{"formula": "B_Si substitutional defect at the (101) twin boundary in C54-type TiSi2", "case": "on the Si site 2.0 Å from the boundary plane, 1 solute atom per 0.80 nm², a < b < c setting", "xc": "DFT-r2SCAN", "remark": "not checked against measurements", "segregation energy from a substitutional site in bulk TiSi2 (negative if bound) [eV]": -0.31}
{"formula": "B substituting for Si at the coincidence interface of C54 TiSi2(001) with Si-terminated 3C-SiC(111)", "case": "substituting for Si 1.6 Å from the interface plane, one solute atom per 0.59 nm², matched at 3:7 surface cells, rotated by 10.7°, SiC strained by 1.6% and 1%, with a the shortest axis and c the longest", "xc": "DFT-r2SCAN", "remark": "not checked against measurements; an idealized interface, with no sites tried inside the SiC", "segregation energy from a substitutional site in bulk TiSi2 (negative if bound) [eV]": -0.80}
{"formula": "S substituting for Si at the coincidence interface of C54 TiSi2(001) with Ti-terminated TiN(111)", "case": "solute coverage of one atom per 1.38 nm², surface unit cells matched 7:19, relative rotation 4.2°, -3.1% and -3.6% strain on TiN, a < b < c setting", "xc": "DFT-PBEsol", "remark": "not checked against measurements; an idealized interface, with no sites tried inside the TiN; the host has moments that may be an artifact; the interface was relaxed in a higher electronic state", "segregation energy from a substitutional site in bulk TiSi2 (negative if bound) (most stable site) [eV]": -1.17}
{"formula": "Si-site P at the coherently matched interface of TiSi2(001) (C54 structure) with SiO2(0001) (α-quartz, O termination)", "case": "solute coverage of one atom per 0.59 nm², surface unit cells matched 1:1, relative rotation 0.1°, -2.9% and -3.4% strain on SiO2, a < b < c setting", "xc": "DFT-PBEsol", "remark": "not checked against measurements; an idealized interface, with no sites tried inside the SiO2", "segregation energy from a substitutional site in bulk TiSi2 (negative if bound) (most stable site) [eV]": -0.31}
{"formula": "Sb substituting for Si at the coincidence interface of C54 TiSi2(001) with Ru(0001)", "case": "one solute atom every 0.79 nm², ruthenium strained 2% and 1.4% to fit a 1:3 ratio of surface cells at 29.9° rotation, in the setting with a shortest and c longest", "xc": "RPBE", "remark": "not checked against measurements; an idealized interface, with no sites tried inside the Ru", "segregation energy from a substitutional site in bulk TiSi2 (negative if bound) (most stable site) [eV]": -0.07}
{"formula": "Cl substituting for Si at the metastable form of the coincidence interface of C54 TiSi2(001) with N-terminated wurtzite AlN(000-1)", "case": "substituting on the most compressed Si site, one solute atom per 0.79 nm², matched at 4:9 surface cells, rotated by 0.1°, AlN strained by 2.5% and 1.9%, with a the shortest axis and c the longest", "xc": "DFT-r2SCAN", "remark": "not checked against measurements; an idealized interface, with no sites tried inside the AlN; the clean interface may be only metastable", "segregation energy from a substitutional site in bulk TiSi2 (negative if bound) [eV]": -0.16}
{"formula": "Si substituting for Ti at the coincidence interface of C54 TiSi2(001) with Ta-terminated WC-type TaN(0001)", "case": "1.38 nm² per antisite atom, 7:19 coincidence of surface unit cells, 4.2° in-plane rotation, strain in TaN of -1.2% and -1.8%, a-axis shortest and c-axis longest", "xc": "DFT-PBEsol", "remark": "not checked against measurements; an idealized interface, with no sites tried inside the TaN", "segregation energy from a substitutional site in bulk TiSi2 (negative if bound) (most stable site) [eV]": -3.11}
{"formula": "S substituting for Si at the coincidence interface of C54 TiSi2(001) with two sheets of graphene", "case": "substituting for Si 1.1 Å from the interface plane, one solute atom per 0.59 nm², matched at 1:4 surface cells, rotated by 0.1°, graphene strained by -2.8% and -3.4%, with a the shortest axis and c the longest", "xc": "r2SCAN+rVV10", "remark": "not checked against measurements; an idealized interface, with no sites tried inside the graphene", "segregation energy from a substitutional site in bulk TiSi2 (negative if bound) [eV]": -0.68}